crystal, theory, remark, spacing [Å]
Ir(001)/ZnF2(110) interface, r2SCAN+rVV10, -, 1.99
Ag(111)/β-gallia-structured Ga2O3(100) interface, r2SCAN+rVV10, -, 2.61
Zn(0001)/anatase-structured TiO2(001) interface, r2SCAN+rVV10, -, 2.42
In(101) on MoO2(010) (tugarinovite structure), r2SCAN+rVV10, -, 2.25
Cd(0001)/ZnO(10−10) interface, r2SCAN+rVV10, -, 2.35
Os(0001)/SnO2(100) interface, r2SCAN+rVV10, the interface didn't stay intact, 1.21
Cu(001)/AlF3(01−12) interface, r2SCAN+rVV10, -, 2.06
Pd(001)/LiF(110) interface, r2SCAN+rVV10, -, 2.40
In(101)/CaO(001) interface, r2SCAN+rVV10, -, 2.78
Rh(111)/Ta-terminated Ta2N(0001) interface, r2SCAN+rVV10, -, 2.19
CuZn(110)/Pt-terminated PtCoO2(0001) interface, r2SCAN+rVV10, -, 2.12
Pd(001)/zinc blende-structured BN(110) interface, r2SCAN+rVV10, -, 1.88
Al3Sc(111)/KCl(001) interface, r2SCAN+rVV10, -, 2.75
Nb(110) on CaTiO3(001) (orthorhombic perovskite structure), r2SCAN+rVV10, -, 1.46
Sb(0001) on NaTaO3(010) (orthorhombic perovskite structure), r2SCAN+rVV10, -, 2.49
Al(001) on Al2O3(11−20) (corundum structure), r2SCAN+rVV10, -, 1.67